Calculated properties

bare Cu(100), ordered monolayer of the phosphonic acid C10H6F17O3P (R-PO(OH)2 → RPO3H* + ½ H2, R = 1H,1H,2H,2H-perfluorodecyl)
functional: optB88-vdW on rev-vdW-DF2 geometries
remark: this kind of calculation missed its lab check
optimal packing density among 2.25, 2.63 and 3.16 (lowest energy per molecule): 2.63 molecules/nm²

bare anatase TiO2(101), ordered monolayer of the thiol C8H18S (R-SH → RS* + H*, R = octyl, H* on a surface anion)
functional: r2SCAN+rVV10 on rev-vdW-DF2 geometries
remark: this kind of calculation missed its lab check; at one density or more, protons moved, so the layer isn't quite the equation's product
optimal packing density among 2.58, 3.45 and 5.17 (lowest energy per molecule): 2.58 molecules/nm²

adsorbate-free Ta(110) surface, ordered monolayer of the thiol C6H6S (R-SH → RS* + ½ H2, R = phenyl)
functional: rev-vdW-DF2
remark: this kind of calculation missed its lab check; at one density or more, a packing with broken molecules is lower, so the layer may not last
optimal packing density among 3.72, 4.35 and 5.21 (lowest energy per molecule): 3.72 molecules/nm²

WO3(001) (monoclinic, clean surface), ordered monolayer of the amine C6H7N (R-NH2 → RNH2*, R = phenyl)
functional: r2SCAN+rVV10 on rev-vdW-DF2 geometries
remark: this kind of calculation missed its lab check
optimal packing density in terms of energy per molecule, comparing 1.84 and 3.69: 3.69 molecules/nm²

adsorbate-free Mo(110) surface, ordered monolayer of the thiol C10H5F17S (R-SH → RS* + ½ H2, R = 1H,1H,2H,2H-perfluorodecyl)
functional: BEEF-vdW on rev-vdW-DF2 geometries
remark: this kind of calculation missed its lab check
optimal packing density among 2.38, 2.86 and 3.58 (lowest energy per molecule): 2.86 molecules/nm²

bare W(110), ordered monolayer of the thiol C11H24OS (R-SH → RS* + ½ H2, R = 11-hydroxyundecyl)
functional: r2SCAN+rVV10 on rev-vdW-DF2 geometries
remark: this kind of calculation missed its lab check
optimal packing density among 3.54, 4.04 and 4.72 (lowest energy per molecule): 3.54 molecules/nm²

HfO2(-111) (monoclinic, clean surface), ordered monolayer of the amine C12H27N (R-NH2 → RNH2*, R = dodecyl)
functional: rev-vdW-DF2
remark: this kind of calculation missed its lab check
optimal packing density in terms of energy per molecule, comparing 2.29 and 4.58: 2.29 molecules/nm²

bare Co(0001), ordered monolayer of the sulfonic acid C18H38O3S (R-SO3H → RSO3* + ½ H2, R = octadecyl)
functional: rev-vdW-DF2
remark: this kind of calculation missed its lab check
optimal packing density among 3.17, 3.81 and 4.76 (lowest energy per molecule): 4.76 molecules/nm²

ZrO2(-111) (monoclinic, clean surface), ordered monolayer of the thiol C8H18S (R-SH → RS* + H*, R = octyl, H* on a surface anion)
functional: r2SCAN+rVV10 on rev-vdW-DF2 geometries
remark: this kind of calculation missed its lab check; at one density or more, protons moved, so the layer isn't quite the equation's product
optimal packing density in terms of energy per molecule, comparing 2.25 and 4.51: 2.25 molecules/nm²

unfunctionalized GaN(10-10), ordered monolayer of the thiol C12H26S (R-SH → RS* + H*, R = dodecyl, H* on a surface anion)
functional: optB88-vdW on rev-vdW-DF2 geometries
remark: this kind of calculation missed its lab check
optimal packing density among 2.43, 3.04 and 4.06 (lowest energy per molecule): 4.06 molecules/nm²

clean (0001) facet of α-phase Al2O3, ordered monolayer of the amine C12H27N (R-NH2 → RNH2*, R = dodecyl)
functional: optB88-vdW on rev-vdW-DF2 geometries
remark: this kind of calculation missed its lab check
optimal packing density among 2.56, 3.41 and 5.11 (lowest energy per molecule): 2.56 molecules/nm²

unfunctionalized Cu2O(111), ordered monolayer of the thiol C10H5F17S (R-SH → RS* + H*, R = 1H,1H,2H,2H-perfluorodecyl, H* on a surface anion)
functional: r2SCAN+rVV10 on rev-vdW-DF2 geometries
remark: this kind of calculation missed its lab check; a non-stoichiometric surface may be more stable; at one density or more, includes a rearrangement of the surface
optimal packing density among 1.61, 2.15 and 3.23 (lowest energy per molecule): 2.15 molecules/nm²

α-cristobalite SiO2(101) with 4.9 single silanols per nm², ordered monolayer of the silanetriol C12H25F3O3Si (O-H* + R-Si(OH)3 → O-Si(OH)2R* + H2O, R = 12,12,12-trifluorododecyl)
functional: optB88-vdW on rev-vdW-DF2 geometries
remark: this kind of calculation missed its lab check; the silanes aren't cross-linked
optimal packing density in terms of energy per molecule, comparing 2.45 and 4.9: 4.90 molecules/nm²

β-Si3N4(0001) (6.0 OH/nm², 6.0 NH/nm²), ordered monolayer of the silanetriol C11H26O3Si (O-H* + R-Si(OH)3 → O-Si(OH)2R* + H2O, R = undecyl)
functional: r2SCAN+rVV10 on rev-vdW-DF2 geometries
remark: this kind of calculation missed its lab check; the silanes aren't cross-linked
optimal packing density in terms of energy per molecule, comparing 2 and 4: 2.00 molecules/nm²

adsorbate-free Au(111) surface, ordered monolayer of the phosphonic acid C8H19O3P (R-PO(OH)2 → RPO3H* + ½ H2, R = octyl)
functional: optB88-vdW on rev-vdW-DF2 geometries
remark: this kind of calculation missed its lab check; without the herringbone reconstruction
optimal packing density among 3.43, 3.92 and 4.58 (lowest energy per molecule): 4.58 molecules/nm²

bare Ru(0001), ordered monolayer of the carboxylic acid C9H18O2 (R-COOH → RCOO* + ½ H2, R = octyl)
functional: r2SCAN+rVV10 on rev-vdW-DF2 geometries
remark: this kind of calculation missed its lab check
optimal packing density among 3.97, 4.54 and 5.29 (lowest energy per molecule): 4.54 molecules/nm²

unfunctionalized TiN(100), ordered monolayer of the thiol C8H18S (R-SH → RS* + ½ H2, R = octyl)
functional: BEEF-vdW on rev-vdW-DF2 geometries
remark: this kind of calculation missed its lab check
optimal packing density among 3.2, 3.74 and 4.48 (lowest energy per molecule): 3.74 molecules/nm²

H–Si(111) (one H on each surface Si), ordered monolayer of the alkyne C6H10 (Si-H* + R-C≡CH → Si-CH=CHR*, R = butyl)
functional: BEEF-vdW on rev-vdW-DF2 geometries
remark: this kind of calculation missed its lab check
optimal packing density among 3.13, 3.91 and 5.21 (lowest energy per molecule): 3.91 molecules/nm²